Task: estimate the DFT-PBE result for the Cu2Co (001) surface (space group I4/mmm, no. 139) (5.6 Å film).
Answer: surface formation energy 1.49 J m⁻²

Q: What does DFT-r2SCAN give for the Si4C (100) surface (space group I-4m2, no. 119) (7.0 Å film) (remark: doubtful: it includes the strain energy of another functional's geometry)?
A: The surface formation energy is 1.36 J m⁻².

Task: estimate the DFT-PBEsol result for the PdCoGe (100) surface (space group P4/nmm, no. 129) (8.9 Å film).
Answer: surface formation energy 1.84 J m⁻²

Q: What does PET-MAD-S 1.6+D3(BJ) (machine-learned potential) give for the (110) surface of chalcopyrite AgInSe2 (space group I-42d) (13.1 Å film)?
A: The surface formation energy is 0.46 J m⁻².

Task: estimate the DFT-PBE result for the nickel monosilicide (001) surface (space group Pmmn, no. 59) (4.7 Å film) (remark: doubtful: it includes the strain energy of another functional's geometry).
Answer: surface formation energy 1.65 J m⁻²

Task: estimate the DFT-r2SCAN result for the copper chromium diselenide (11-20) surface (space group R3m, no. 160) (7.4 Å film) (remark: doubtful: it includes the strain energy of another functional's geometry).
Answer: surface formation energy 0.62 J m⁻²

Q: What does PET-OMat-S (machine-learned potential) give for the (010) surface of TaNb3AsP3 (space group Cm) (8.4 Å film)?
A: The surface formation energy is 2.47 J m⁻².

Q: What does DFT-PBEsol give for the ordered In0.75Al0.25P (010) surface (space group Cm, no. 8) (10.3 Å film) (remark: doubtful: it includes the strain energy of another functional's geometry)?
A: The surface formation energy is 0.73 J m⁻².

Task: estimate the DFT-PBE result for the BiNa (101) surface (space group P4/mmm, no. 123) (11.3 Å film).
Answer: surface formation energy 0.28 J m⁻²

Task: estimate the PET-OMAD-S (machine-learned potential) result for the (100) surface of HgTeWO6 (space group P-421m) (5.3 Å film).
Answer: surface formation energy 0.42 J m⁻²

Task: estimate the DFT-PBEsol result for the NiPtSi2 (100) surface (space group Pmn2_1, no. 31) (5.2 Å film).
Answer: surface formation energy 1.85 J m⁻²

Task: estimate the DFT-PBE result for the (11-20) surface of Li4PCl (space group R-3m) (10.5 Å film) (remark: doubtful: it includes the strain energy of another functional's geometry).
Answer: surface formation energy 0.39 J m⁻²

Q: What does MACE-MPA-0 (machine-learned potential) give for the ordered GaP0.6As0.4 (11-20) surface (space group R3m, no. 160) (5.9 Å film)?
A: The surface formation energy is 0.66 J m⁻².

Q: What does PET-OMAD-S (machine-learned potential) give for the yttrium oxyselenide (11-20) surface (space group P-3m1, no. 164) (3.8 Å film)?
A: The surface formation energy is 1.01 J m⁻².

Task: estimate the DFT-PBE result for the (010) surface of SnGeS2 (space group Cm) (5.9 Å film).
Answer: surface formation energy 0.26 J m⁻²

Q: What does DFT-PBE give for the lanthanum yttriate (11-20) surface (space group P3m1, no. 156) (7.6 Å film)?
A: The surface formation energy is 0.98 J m⁻².